CaGeF6 (space group R-3) / HSE06 / calculated least direct gap 9.12 eV / calculated band gap with spin-orbit coupling 9.01 eV
calcium nitride bromide (Ca2NBr) (space group #166) / HSE06 / calculated least direct gap 3.55 eV / calculated band gap with spin-orbit coupling 3.54 eV